We ran DFT-PBEsol on AgMg3Ba4 (P4/mmm) and found that its lowest optical phonon at the zone centre (negative if imaginary) is 35.04 cm⁻¹. When Zn2BaAsSb (P4/nmm) is calculated with DFT (LDA), the lowest optical phonon at the zone centre (negative if imaginary) is 58.43 cm⁻¹. We ran DFT-PBEsol on AgIn4 (I4/mmm) and found that its lowest optical phonon at the zone centre (negative if imaginary) is 18.42 cm⁻¹. We ran DFT-PBEsol on MnMo5Nb6 (Immm) and found that its lowest optical phonon at the zone centre (negative if imaginary) is 136.3 cm⁻¹. We ran PET-MAD-S 1.6 (machine-learned potential) on LaYGe3 (Cmcm) and found that its lowest optical phonon at the zone centre (negative if imaginary) is -36.28 cm⁻¹. We ran DFT-PBEsol on AgBa2LiP2 (P-6m2) and found that its lowest optical phonon at the zone centre (negative if imaginary) is 67.31 cm⁻¹. When Y2BaO2 (I4/mmm) is calculated with SevenNet-0 (machine-learned potential) (remark: doubtful: it relaxed to a cell whose proportions differ from the given one's by over 8%), the lowest optical phonon at the zone centre (negative if imaginary) is 24.80 cm⁻¹. We ran DFT-PBEsol on Pb4S2SeTe (R-3m) and found that its lowest optical phonon at the zone centre (negative if imaginary) is 36.65 cm⁻¹. We ran DFT-PBEsol on Co3PdNi2 (P4/mmm) and found that its lowest optical phonon at the zone centre (negative if imaginary) is 102.3 cm⁻¹. When NiIrO4 (I41md) is calculated with DFT (r2SCAN) (remark: doubtful), the lowest optical phonon at the zone centre (negative if imaginary) is 144.7 cm⁻¹. We ran DFT-PBEsol on InZnPS (R3m) and found that its lowest optical phonon at the zone centre (negative if imaginary) is 58.04 cm⁻¹. When Mo4TaTi (Cmmm) is calculated with EAM (force field), the lowest optical phonon at the zone centre (negative if imaginary) is 119.3 cm⁻¹. We ran EAM (force field) on Mo6WTa5 (Immm) and found that its lowest optical phonon at the zone centre (negative if imaginary) is 88.93 cm⁻¹. When Mg2CuNiGe2 (Ibam) is calculated with DFT-PBEsol, the lowest optical phonon at the zone centre (negative if imaginary) is 73.50 cm⁻¹. We ran DFT-PBEsol on TlSbO4 (Cmmm) and found that its lowest optical phonon at the zone centre (negative if imaginary) is -38.36 cm⁻¹. We ran PET-MAD-S 1.6 (machine-learned potential) on Ta3As (I-4) and found that its lowest optical phonon at the zone centre (negative if imaginary) is 32.84 cm⁻¹. When VTiMnS4 (Cm) is calculated with PET-OMat-S (machine-learned potential), the lowest optical phonon at the zone centre (negative if imaginary) is 112.1 cm⁻¹. We ran MACE-MPA-0 (machine-learned potential) on AgPdZr (I4mm) and found that its lowest optical phonon at the zone centre (negative if imaginary) is 123.8 cm⁻¹. When TiTa4Mn5 (P4/mmm) is calculated with DFT-PBEsol, the lowest optical phonon at the zone centre (negative if imaginary) is 49.15 cm⁻¹. We ran DFT-PBEsol on Pt5Rh6Ta (Cmmm) and found that its lowest optical phonon at the zone centre (negative if imaginary) is 95.95 cm⁻¹. When HfNbTi3C5 (I4mm) is calculated with SevenNet-0 (machine-learned potential), the lowest optical phonon at the zone centre (negative if imaginary) is 101.1 cm⁻¹. When RhSc5Mg4 (P4/mmm) is calculated with DFT-PBEsol, the lowest optical phonon at the zone centre (negative if imaginary) is 54.41 cm⁻¹. We ran SevenNet-l3i5 (machine-learned potential) on NbTa2ZrN4 (P-6m2) and found that its lowest optical phonon at the zone centre (negative if imaginary) is 81.30 cm⁻¹. We ran DFT-PBEsol on In5P3As2 (R-3m) and found that its lowest optical phonon at the zone centre (negative if imaginary) is 51.20 cm⁻¹. When PdIrSi2 (P21/m) is calculated with DFT (r2SCAN), the lowest optical phonon at the zone centre (negative if imaginary) is 88.06 cm⁻¹. When Ti3Ru2 (P4/mmm) is calculated with MACE-MPA-0 (machine-learned potential), the lowest optical phonon at the zone centre (negative if imaginary) is 63.16 cm⁻¹. When AlHf2Si2 (Immm) is calculated with DFT-PBEsol, the lowest optical phonon at the zone centre (negative if imaginary) is 91.95 cm⁻¹. We ran DFT-PBEsol on Sc6Zn5Si (Cmmm) and found that its lowest optical phonon at the zone centre (negative if imaginary) is 53.82 cm⁻¹. We ran PET-OMat-S (machine-learned potential) on Al4Fe5W (P4/mmm) and found that its lowest optical phonon at the zone centre (negative if imaginary) is 82.30 cm⁻¹. When Al3Ni2IrY3 (P-62m) is calculated with DFT-PBEsol, the lowest optical phonon at the zone centre (negative if imaginary) is 92.04 cm⁻¹. We ran MEAM (force field) on Co4Cr (I4/m) and found that its lowest optical phonon at the zone centre (negative if imaginary) is 165.4 cm⁻¹. We ran MEAM (force field) on Pd5Ti2 (C2/c) and found that its lowest optical phonon at the zone centre (negative if imaginary) is 92.52 cm⁻¹.